## PbSrBiSbO6 [F-43m]
DFT-HSE06 results
heat of formation: -1.56 eV atom⁻¹

## Lu2CN2O2 [P-3m1]
DFT-PBEsol results
heat of formation: -2.22 eV atom⁻¹

## tetragonal Co1 Cs2 H4 [I4/mmm, tetragonal]
DFT-HSE06 results
remark: doubtful: it includes the strain energy of another functional's geometry
heat of formation: -0.19 eV atom⁻¹

## TaWCo3 [Cc]
PET-OMat-S (machine-learned potential) results
heat of formation: -0.06 eV atom⁻¹

## orthorhombic ordered Ga$_{0.8}$Al$_{0.2}$As$_{0.2}$Sb$_{0.8}$ [Imm2, orthorhombic]
DFT-r2SCAN results
heat of formation: -0.26 eV atom⁻¹

## hexagonal Mo1 N2 Zr1 [P$\bar{6}$m2, hexagonal]
r²SCAN+SOC results
remark: doubtful: it includes the strain energy of another functional's geometry
heat of formation: -1.00 eV atom⁻¹

## triclinic C$_{14}$H$_{14}$NiO$_{16}$ [P$\bar{1}$, triclinic]
r²SCAN+rVV10 results
heat of formation: -0.80 eV atom⁻¹

## rhombohedral Cd3 Hg1 Se5 Sn1 [R3m, rhombohedral]
PET-OMat-S (machine-learned potential) results
heat of formation: -0.38 eV atom⁻¹

## monoclinic ordered Ta$_{0.5}$Nb$_{0.5}$Ir$_5$ [C2/m, monoclinic]
DFT-HSE06 results
heat of formation: -0.51 eV atom⁻¹

## hexagonal Ge1 Mn6 Zn1 [P$\bar{6}$m2, hexagonal]
r²SCAN+rVV10 results
heat of formation: -0.05 eV atom⁻¹

## chalcopyrite BeSiN2 [I-42d]
DFT (LDA) results
remark: doubtful: it includes the strain energy of another functional's geometry
heat of formation: -1.58 eV atom⁻¹

## orthorhombic Fe8 Mn1 Pd1 Pt2 [Amm2, orthorhombic]
r²SCAN+rVV10 results
remark: not the ground state; doubtful: it includes the strain energy of another functional's geometry
heat of formation: -0.12 eV atom⁻¹

## rhombohedral N2 Sr3 [R$\bar{3}$c, rhombohedral]
PET-MAD-S 1.6 (machine-learned potential) results
heat of formation: -0.68 eV atom⁻¹
lab value: N2 Sr3 (phase not stated): formation enthalpy -93.4 kcal/mol, or -0.81 eV/atom (298 K)

## rhombohedral ordered Hg$_{0.25}$Zn$_{0.75}$S$_{0.25}$Te$_{0.75}$ [R3m, rhombohedral]
PET-MAD-S 1.6 (machine-learned potential) results
heat of formation: -0.52 eV atom⁻¹

## tetragonal Pd2 Sn1 U2 [P4/mbm, tetragonal]
DFT-r2SCAN results
remark: doubtful: the cell isn't fully relaxed
heat of formation: -0.50 eV atom⁻¹

## orthorhombic Pb2 S4 Si1 [Ama2, orthorhombic]
TM results
remark: doubtful: it includes the strain energy of another functional's geometry
heat of formation: -0.70 eV atom⁻¹

## rhombohedral Ni1 Pt1 Si2 Zr2 [R3m, rhombohedral]
DFT-HSE06 results
remark: doubtful: it includes the strain energy of another functional's geometry
heat of formation: -1.05 eV atom⁻¹

## HfTiC [R3m]
DFT-PBEsol results
heat of formation: -0.71 eV atom⁻¹

## hexagonal K1 Lu1 O2 [P6$_3$/mmc, hexagonal]
WC results
remark: doubtful: it includes the strain energy of another functional's geometry
heat of formation: -2.81 eV atom⁻¹

## orthorhombic O2 Sc1 Tl1 [Ima2, orthorhombic]
DFT-PBEsol results
heat of formation: -2.37 eV atom⁻¹

## rhombohedral Ga1 S3 Sc3 Se3 [R3, rhombohedral]
MACE-MPA-0 (machine-learned potential) results
heat of formation: -1.40 eV atom⁻¹

## rhombohedral Hf3 O1 [R32, rhombohedral]
MACE-MPA-0 (machine-learned potential) results
heat of formation: -1.44 eV atom⁻¹

## tetragonal Ge1 In1 Li1 S4 [I$\bar{4}$, tetragonal]
WC results
heat of formation: -0.69 eV atom⁻¹

## Hf4InGa [C2/m]
DFT-r2SCAN results
heat of formation: -0.28 eV atom⁻¹

## monoclinic Ba1 Bi1 Cu1 S3 [P2$_1$/m, monoclinic]
SCAN results
remark: doubtful: it includes the strain energy of another functional's geometry
heat of formation: -1.05 eV atom⁻¹

## HfNb2TiO8 [P2/m]
DFT-PBEsol results
remark: doubtful
heat of formation: -2.99 eV atom⁻¹

## hexagonal Al3 Hf3 Ni2 Rh1 [P$\bar{6}$2m, hexagonal]
r²SCAN-L results
heat of formation: -0.70 eV atom⁻¹

## rhombohedral Au3 Bi1 In1 Sn1 [R3, rhombohedral]
OFR2 results
remark: doubtful: it includes the strain energy of another functional's geometry
heat of formation: -0.05 eV atom⁻¹

## monoclinic C$_5$H$_5$F$_3$GaN [P2$_1$/c, monoclinic]
HSE06+D3(BJ) results
heat of formation: -0.74 eV atom⁻¹

## rhombohedral Cu1 H6 Ni1 [R$\bar{3}$, rhombohedral]
DFT-HSE06 results
remark: doubtful: it includes the strain energy of another functional's geometry
heat of formation: 0.36 eV atom⁻¹

## tetragonal Ba1 Ga6 Ir1 [P4/mmm, tetragonal]
DFT-PBEsol results
heat of formation: -0.45 eV atom⁻¹

## triclinic C$_{10}$H$_{10}$Cl$_2$HgN$_6$O$_2$ [P$\bar{1}$, triclinic]
rVV10 results
heat of formation: -0.28 eV atom⁻¹